Computed values

compound  method  result
PbI2 (0001) (P63mc) [4H polytype]/GaAs (110) (F-43m) interface, coincidence cell 2  r2SCAN+rVV10 with HSE06 band edges  valence-band offset (PbI2 minus GaAs) -1.46 eV; conduction-band offset (PbI2 minus GaAs) -0.564 eV
Ti3AlC (100) (Pm-3m)/TiN (100) (Fm-3m) interface  r2SCAN+rVV10  interfacial work of separation 4.43 J/m^2; shortest interfacial contact distance 2.07 Å; ΔΦ (Ti3AlC relative to TiN) 1.56 eV